Computed values

We ran spin-polarised G₀W₀@HSE06 (with r2SCAN+U's spin-orbit coupling added) on FeV(BO$_3$)$_2$ in P312 and found that its splitting of the conduction edge between the spins by G0W0 from HSE06 with spin-orbit coupling is 1.70 eV, its band gap by G0W0 from HSE06 with spin-orbit coupling is 3.28 eV and its margin from the conduction edge up to the lowest empty d level by G0W0 from HSE06 with spin-orbit coupling is 0.00 eV.
When Zn$_2$GaMoO$_5$ in P3m1 is calculated with spin-polarised G₀W₀@HSE06 (with r2SCAN+U's spin-orbit coupling added), the splitting of the conduction edge between the spins by G0W0 from HSE06 with spin-orbit coupling is 0.00 eV, the band gap by G0W0 from HSE06 with spin-orbit coupling is 2.12 eV and the margin from the conduction edge up to the lowest empty d level by G0W0 from HSE06 with spin-orbit coupling is 2.12 eV.